Calculated properties

bare, unpassivated NiSi(010) (space group No. 62, Pnma setting, b shortest), C atom (bonded to 3 H and Al) of intact adsorbed AlMe3, coverage 0.89 per nm² | PBEsol ΔSCF on r2SCAN+rVV10 geometries (remark: its lab check passed, but had no case like this; the thin slab distorts; the surface is metastable, as it has a lower form; at best metastable, as a reacted form is lower) | core-level C 1s binding energy (from the Fermi level, calibrated to one measured line): 283.51 eV
gas-phase reaction CuCl(PEt3) → CuCl + PEt3 | a collision-limit estimate on ωB97M(2)//PBE0-D3(BJ) (remark: not checked against measurements) | log10 of an upper bound on the high-pressure rate constant in s⁻¹ (200 °C): -9.7 | log10 of an upper bound on the high-pressure rate constant in s⁻¹ (300 °C): -4.8 | log10 of an upper bound on the high-pressure rate constant in s⁻¹ (400 °C): -1.4
adsorbed SiH3 on the Co/Si-terminated (110) surface of CoSi2, 1.21 nm² cell | r2SCAN+rVV10//rev-vdW-DF2 (remark: not checked against measurements) | mean formation energy per adsorbate (6.6 per nm², against SiH4(g) and H2(g)): -0.92 eV | mean formation energy per adsorbate (7.4 per nm², against SiH4(g) and H2(g)): -0.73 eV | mean formation energy per adsorbate (8.2 per nm², against SiH4(g) and H2(g)): -0.60 eV | mean formation energy per adsorbate (9.9 per nm², against SiH4(g) and H2(g)): -0.26 eV
gaseous CrO2(NH2)2, name: diamidodioxochromium | ωB97M-V//ωB97X-D3(BJ) (remark: not checked against measurements; unsure, as CCSD(T) disagrees; the double hybrid and the other functionals disagree; a structure keeps a stray imaginary mode) | vertical electron affinity: 1.50 eV | adiabatic electron affinity: 2.35 eV
N dangling bond (backed by three Ga) with added H near the interface of Al2O3 on GaN(0001), 1.3 Å into the GaN from interface 2, the N face, (000-1), of GaN against Al2O3 | DFT (r2SCAN) (remark: one site in one model; a lower structure may be missing; not checked against measurements) | binding energy (positive if bound) relative to interstitial H 5.1 Å into the GaN (Fermi level at the VBM of GaN): 2.27 eV | binding energy (positive if bound) relative to interstitial H 5.1 Å into the GaN (Fermi level at mid-gap of GaN): 3.23 eV | binding energy (positive if bound) relative to interstitial H 5.1 Å into the GaN (Fermi level at the CBM of GaN): 3.01 eV
H-passivated 4H-SiC(000-1) surface with bilayer steps, reaction SiH4(g) + H* → SiH3* + H2(g) (exchange with a surface group; the molecule's Si atom gives one of its own H atoms to the leaving group, and takes the surface's) at a surface Si atom at a step's edge, 2.62 nm² cell | r2SCAN+rVV10 | zero-point correction to the activation barrier (from the adsorbed state): -0.12 eV | zero-point correction to the transition-state energy (relative to the separated reactants): -0.09 eV | zero-point correction to the adsorption energy before reaction: 0.03 eV | zero-point correction to the reaction energy (from the separated reactants to the separated products): -0.12 eV
Si, As(i) defect | DD-RSH-CAM (remark: a lower state may be missing; this method missed its lab check) | highest stable charge: 1 e | lowest stable charge: -1 e
AlN, Mn(Al) defect, charge -1, 5 unpaired electrons, no free-carrier scattering, 1e20 defects/cm³, averaged over directions | HSE06 (partly with r2SCAN force constants) + T-matrix and Boltzmann transport (remark: the same calculation in r2SCAN missed its lab check on dopants that give free carriers; the defect's scattering is probably a little low; leaves out scattering by the defect's spin or reorientation) | lattice thermal conductivity at 300 K (with only the defect's force-constant change): 225 W/(m K)
amorphous InGaZnO_x (In/Ga/Zn molar ratio 4/2/3), In atom (neighbours O at 2.10, 2.11, 2.16, 2.16 and 2.20 Å; nearest metal In at 3.02 Å; 2.45 Å from the defect) at an O vacancy (charge +1; the missing O was bonded to 3 In and 1 Zn; nearest metals Zn at 2.0 Å, In at 2.1 Å, In at 2.5 Å, In at 3.0 Å and Zn at 3.6 Å) | DFT (r2SCAN) (remark: not checked against measurements; a learned potential made the glass; it may ionize in a larger cell; this method's Ga and In couplings were 30 to 70% too small in two measured radicals; the isotropic part lacks core polarization; this form is never the stable one in HSE06) | isotropic ¹¹⁵In hyperfine coupling: 202 MHz | principal ¹¹⁵In hyperfine value (smallest in size): 194 MHz | principal ¹¹⁵In hyperfine value (middle in size): 195 MHz | principal ¹¹⁵In hyperfine value (largest in size): 216 MHz
interstitial H in amorphous In-Ga oxide (In:Ga = 3:1), 180-atom sample no. 2, Fermi level at the conduction band minimum, against ½H2 | DD-PBE0 (remark: a learned potential made the glass; the activation energy is too high, to judge by measurements) | lowest formation energy plus long-range migration barrier (charge +1): 0.18 eV
reaction AlH2(Cp)* → AlH2* + (Cp)* on Al-terminated RuAl(100) | r2SCAN+rVV10//rev-vdW-DF2 (remark: the same calculation in rev-vdW-DF2 missed its lab check) | activation barrier from the adsorbed reactant: 0.88 eV | energy of the transition state relative to the gas-phase reactant: -1.81 eV
electron-attachment-induced fragmentation of vapor-phase PtCl(CO) into Pt(CO)⁻ and neutral Cl | ωB97M-V//ωB97X-D3(BJ) (remark: not checked against measurements; unsure, as CCSD(T) disagrees) | thermochemical threshold energy at 0 K: 2.34 eV
In-terminated InP(001)/HfO2 heterostructure, P atom (bonded to 4 In at 2.58 to 2.67 Å; 1.8 Å into the InP from the interface) in a stack | PBEsol ΔSCF on HSE06 geometries (remark: atoms' shifts narrowly missed their lab check; one small model of the interface) | core-level P 2p binding-energy shift (relative to the mean line inside the InP): 0.06 eV | initial-state part of the P 2p shift (relative to the mean line inside the InP): 0.14 eV | final-state (screening) part of the P 2p shift (relative to the mean line inside the InP): -0.08 eV
gaseous SnCl(OH)3⁻, doublet, anion of: chlorotrihydroxotin | ωB97X-D3(BJ) | Sn-Cl distance: 2.628 Å | shortest Sn-O distance (center to ligand): 2.007 Å | longest Sn-O distance (center to ligand): 2.038 Å | smallest Cl-Sn-O angle: 89 degrees | largest Cl-Sn-O angle: 171 degrees | smallest O-Sn-O angle: 91 degrees
OH-terminated amorphous Al2O3 (7.2 OH nm⁻²), N atom (bonded to 2 C and Mo, and to Al of the surface) of intact adsorbed Mo(NMe2)4, coverage 0.90 per nm² | r2SCAN ΔSCF on r2SCAN+rVV10 geometries (remark: its lab check passed, but had no case like this; one small patch, and a learned potential made the glass; the surface is metastable, as it has a lower form; at best metastable, as a reacted form is lower) | core-level N 1s binding energy (from the vacuum level of the adsorbate-free surface, calibrated to one measured line): 403.68 eV
Ge–Si bond cleavage in GeH(GeH3)(SiH3)-SiH3 (a cluster model of SiGe) by F⁻ in aqueous solution, 3 further explicit waters, etchant at 1 mol/L, direct path with no adduct | PBE0-D3(BJ)/SMD//B3LYP-D4 (remark: this method missed its lab check; no saddle was found, so a constrained structure stands in for it) | Gibbs energy of the first transition state relative to the separated reactants (Ge-F forms and Ge-Si breaks, 25 °C): 177.4 kJ/mol | Gibbs energy of the second transition state relative to the separated reactants (Ge-O forms, 25 °C): 182.0 kJ/mol